Calculated properties

| Compound | Space group | Case | Theory | Remark | Result |
|---|---|---|---|---|---|
| Y2Cl3I3 | No. 174 | - | DFT-r2SCAN | doubtful: it relaxed to a cell whose proportions differ from the given one's by over 8% | cell volume per atom 35 Å^3/atom |
| NbNiCuAl | No. 187 | - | optB88-vdW | - | formation enthalpy -0.3 eV atom⁻¹ |
| AgIrS2 | R3m | - | DFT-PBEsol | without LO-TO splitting | top zone-centre optical mode 342 cm-1 |
| K2Li2SeTe | P4mm | - | DFT-PBEsol | - | electron effective mass m* 0.26 m_0 |
| Ge13C | No. 119 | - | mBEEF | doubtful: it includes the strain energy of another functional's geometry | formation enthalpy 0.2 eV atom⁻¹ |
| CrRh2 | No. 194 | +2% biaxial strain in the (11-20) plane, other dimensions held | PBEsol+DMFT | - | largest long-lived d-shell local moment in the paramagnetic state 0.394 Bohr magnetons; largest instantaneous d-electron local moment 2.146 Bohr magnetons; mass enhancement m*/m 1.312 |
| AgRhCuSi | F-43m | - | DFT-PBEsol | without LO-TO splitting | top zone-centre optical mode 240 cm-1 |
| Ge2Si | Fm-3m | - | DFT-PBEsol | - | mass per unit volume 5.024 g/cc; mean nearest-neighbour distance 2.650 Å; a 6.120 Å; avg. NN distance at the Ge site (10 neighbors) 2.896 Å |
| V3GaO8 | Cm | -2.4% uniaxial strain along [010] | PBEsol+DMFT | - | largest long-lived d-shell local moment in the paramagnetic state 1.049 Bohr magnetons; largest instantaneous d-electron local moment 1.722 Bohr magnetons |
| Sr2Al3 | No. 43 | - | DFT-r2SCAN | - | theoretical bandgap energy 0.0 eV |
| InSi5 | P4/mmm | - | LAK | - | cell volume per atom 17 Å^3/atom |
| LuSb2O4Cl | P4/mmm | - | DFT-r2SCAN | - | directionally averaged hole effective mass (harmonic mean) 0.809 m_0 |